Computed values

* Ti$_{5}$V$_{2}$O$_{13}$ (titanium vanadium oxide) (P$\bar{1}$, no. 2): r2SCAN+U B$_{0}$ 205 GPa
* B19 MoIr (Pmma, no. 51): r²SCAN B$_{0}$ 332 GPa
* Be4SiP4 (P-43m): r²SCAN B$_{0}$ 104 GPa
* YTh$_{2}$As$_{2}$Se (Immm, no. 71): r2SCAN+rVV10 B$_{0}$ 100 GPa
* Cs4Cu2HgO4 (C2/m): r2SCAN+U B$_{0}$ 24 GPa
* RbNb3Se3 (P21/m): r²SCAN B$_{0}$ 28 GPa
* Mn-Ni-Cu compound MnNi$_{6}$Cu (Fm$\bar{3}$m, no. 225): r²SCAN B$_{0}$ 193 GPa
* LuYGaSbO$_{7}$ (Imma, no. 74): r²SCAN B$_{0}$ 195 GPa
* Sr-Au-Al compound SrAuAl$_{4}$ (Cmcm, no. 63): r²SCAN B$_{0}$ 72 GPa
* SrLa$_{4}$Pb$_{2}$GeBi (C2/m, no. 12): r²SCAN B$_{0}$ 48 GPa
* Sr4Al6WO16 (I-4): r²SCAN B$_{0}$ 79 GPa
* K$_{2}$PdO$_{2}$ (potassium palladium oxide) (Immm, no. 71): GGA-PBEsol B$_{0}$ 61 GPa